Computed values

* Fr<sub>2</sub>AgBiCl<sub>6</sub> (francium silver bismuth chloride) [Fm-3m], Mg incorporated on the Bi sublattice, 1 in 4: r2SCAN+SOC (remark: doubtful: a reported test of magnetic order or of stability may not show what is said of it) substitution energy E<sub>sub</sub> -2.23 eV
* Ti<sub>2</sub>Co<sub>3</sub>NiSi<sub>2</sub>Ge<sub>2</sub> [C2]: DFT-HSE06 computed bandgap 0.00 eV
* 4H-SiC [P63mc], W substituting for Si (site 1 of 2), 1 in 16: DFT-PBEsol (remark: doubtful: the moment doesn't fit the electron count, so bands are partly filled on this k-mesh) total magnetization of the cell 0.558 μB, maximum local spin moment 0.359 μB
* (10-10) Hf<sub>6</sub>Sb<sub>2</sub>As surface [P-62m], 6.5 Å film: DFT-r2SCAN E<sub>vac</sub> − E<sub>F</sub> 3.86 eV
* CdAlCl4 [P-1], sheet, 1 layer: rev-vdW-DF2 (remark: doubtful) harmonic mean of the directional hole effective masses 4.032 m₀
* B20 PdAl, As incorporated on the Al sublattice, 1 in 16: DFT-PBEsol density of electronic states g(E) within roughly 0.4 eV on either side of the Fermi level 0.186 states/eV per atom
* Y<sub>3</sub>C (yttrium carbide) [Immm]: DFT-HSE06 density of electronic states g(E) within roughly 0.4 eV on either side of the Fermi level 0.814 states/eV per atom
* Hf3NiC [Cmcm]: DFT-HSE06 density of electronic states g(E) within roughly 0.4 eV on either side of the Fermi level 0.471 states/eV per atom
* CdHg3S2Te2 [Amm2]: DFT (LDA) computed bandgap 0.00 eV
* WTiO<sub>4</sub> (tungsten titanium oxide) [P2<sub>1</sub>], (001) face, 10.1 Å film: DFT-HSE06 computed direct gap E<sub>g</sub>,dir 0.909 eV
* CaY<sub>5</sub>Se<sub>6</sub> (calcium yttrium selenide) [C2/m]: PET-OMat-S (machine-learned potential) mean atomic volume 24.2 Å3/atom
* beta-HgS, Pb incorporated on the Hg sublattice, 1 in 16: OFR2 (remark: doubtful: it includes the strain energy of another functional's geometry) substitution energy E<sub>sub</sub> -0.25 eV
* Mg-Au-Bi compound Mg<sub>2</sub>Au<sub>3</sub>Bi [P4/mmm], (101) face, 6.3 Å film: r2SCAN+SOC (remark: doubtful) density of electronic states g(E) within roughly 0.2 eV on either side of the Fermi level 0.389 states/eV per atom
* rock-salt GaTe [Fm-3m], I incorporated on the Te sublattice, 1 in 16: DFT (LDA) density of electronic states g(E) within roughly 0.4 eV on either side of the Fermi level 0.387 states/eV per atom
* Ag6SnSO8 [I41/amd]: DFT-HSE06 computed bandgap 0.53 eV
* ZrTi<sub>2</sub>VN<sub>4</sub> (zirconium titanium vanadium nitride) [R-3m], (11-20) face, 6.0 Å film: DFT-HSE06 (remark: doubtful: it includes the strain energy of another functional's geometry) surface energy per unit area 2.56 J/m²
* Ba<sub>3</sub>HfTi<sub>2</sub>O<sub>9</sub> (barium hafnium titanium oxide) [Amm2], N incorporated on the O sublattice (next to 2 Ti), 11.1% N: DFT-HSE06 total magnetization of the cell 1 μB, maximum local spin moment 0.659 μB
* SnSi<sub>7</sub>Ge<sub>8</sub> [P3m1], neutral missing Ge atom (site 2 of 4), 32-atom cell, from the pure elements: rev-vdW-DF2 (remark: doubtful: it includes the strain energy of another functional's geometry) ΔE<sub>f</sub> 3.03 eV
* Pb<sub>5</sub>Sn<sub>2</sub>Se<sub>7</sub> (lead tin selenide) [C2/m], N incorporated on the Se sublattice (site 4 of 4), 1 in 14: DFT-r2SCAN cell length a 7.396 Å, cell parameter along the b axis 30.67 Å, unit cell dimension c 4.236 Å, average nearest-neighbor distance at the 6-coordinate dopant site 2.740 Å, change in cell volume per atom -2.598 %
* MgCd<sub>2</sub>Hg<sub>2</sub>Te<sub>5</sub> (magnesium cadmium mercury telluride) [F222], Se incorporated on the Te sublattice (next to 4 Hg), 1 in 15: DFT-r2SCAN substitution energy E<sub>sub</sub> -0.05 eV
* Ba-Sr-Zn compound BaSr<sub>2</sub>Zn, slab cut parallel to the (110) plane, about 8 Å thick (on the ordered crystal's own axes), with Ca for the outermost Ba: DFT-r2SCAN (remark: doubtful) density of electronic states g(E) within roughly 0.2 eV on either side of the Fermi level 1.148 states/eV per atom
* Sc-Hf-Pt compound ScHf<sub>3</sub>Pt<sub>2</sub> [Pmc2<sub>1</sub>], (010) face, 8.1 Å film: MS0 density of electronic states g(E) within roughly 0.2 eV on either side of the Fermi level 1.052 states/eV per atom
* FeSi (iron silicide), slab cut parallel to the (110) plane, about 14 Å thick, with Ru for the outermost Fe: rev-vdW-DF2 E<sub>vac</sub> − E<sub>F</sub> 5.09 eV
* Ba2PbB6O12 [R-3], La substituting for Ba, 1 in 4: OFR2 (remark: doubtful: it includes the strain energy of another functional's geometry) substitution energy E<sub>sub</sub> 0.70 eV